Computed values

compound  symmetry  system  theory  remark  result
Ta2NbW2C5  C2/m  +1.5% uniaxial strain along [001]  optB88-vdW  -  density of electronic states g(E) within roughly 0.2 eV on either side of the Fermi level 0.417 states/eV per atom
CuTiS2  P-3m1  -  GGA-PBE  -  density of electronic states g(E) within roughly 0.2 eV on either side of the Fermi level 0.650 states/eV per atom; mean magnitude of the group velocity on the Fermi surface 3.192 10⁵ m/s
Ni₂GeSi  Pmc2₁, No. 26  ε_biax = -1% in the (100) plane  RPBE  -  density of electronic states g(E) within roughly 0.2 eV on either side of the Fermi level 0.290 states/eV per atom
In₂AsN  P-4m2, No. 115  -  r²SCAN  doubtful  density of electronic states g(E) within roughly 0.2 eV on either side of the Fermi level 0.089 states/eV per atom